First-principles data

LuAlF6 (Fm-3m) | DFT-r2SCAN | shear modulus: 49 GPa | Young's modulus: 126 GPa